Within GGA-PBEsol, ZrTiN2 in P-6m2 is found to have a density of states within about 0.2 eV of the Fermi energy of 0.272 states/eV per atom.
Within PET-OMAD-S (machine-learned potential), RbCuTe in P4/nmm (-0.5% biaxial strain in the (001) plane) is found to have an elastic strain energy of 0.114 meV per atom and a mean in-plane stress (negative in compression) of -0.125 GPa.
HfZrTa2S8 in P2/m (-3% uniaxial strain along [010]) was studied in PBE+D3(BJ), where its calculated energy band gap equals 0.00 eV.
Cd₃SeTe₂ in Imm2 ((010) in-plane biaxial strain of -1.5%) was studied in r2SCAN meta-GGA, where its longest Se bond length in the first coordination shell equals 2.675 Å and its (010) out-of-plane strain equals 1.472 %.
MoSnSe4 in P-6m2 (on the lattice of MoReSe4) was studied in DFT-LDA, where its density of states within about 0.2 eV of the Fermi energy equals 0.341 states/eV per atom.
Within r2SCAN meta-GGA, KSbCrO3 in Imm2 is found to have a density of states within about 0.2 eV of the Fermi energy of 0.264 states/eV per atom, a spin polarization P close to the Fermi level of 36.16 % and a maximum local spin moment of 2.409 Bohr magnetons.
Within WC, InAg₂Au₂ in P3m1 is found to have a density of states within about 0.2 eV of the Fermi energy of 0.292 states/eV per atom.
Within PBE+U, rutile cobalt(II) fluoride ((001) in-plane biaxial strain of -1.5%) is found to have a magnetic moment of 0.00 μB/atom.
NiPtCoMn in Imma ((001) in-plane biaxial strain of -3%) was studied in GGA-PBEsol (remark: doubtful), where its magnetic moment equals 1.25 μB/atom.
Within GGA-PBEsol, Li₂NF in P-6m2 (at p = 15 GPa) is found to have a calculated energy band gap of 0.00 eV.
Within PET-OMat-S (machine-learned potential), Cr4N3 in I4/mmm is found to have a Voigt–Reuss–Hill shear modulus of 113.6 GPa, a Young's modulus (Voigt–Reuss–Hill average) of 274.9 GPa, an elastic constant C11 of 423.8 GPa, an elastic constant C12 of 9.81 GPa, an elastic constant C13 of 33.14 GPa and an elastic constant C33 of 420.1 GPa.
Heusler SnFe₂Ti in Fm-3m ((001) in-plane biaxial strain of -1%) was studied in GGA-PBEsol (remark: doubtful), where its density of states within about 0.2 eV of the Fermi energy equals 0.141 states/eV per atom.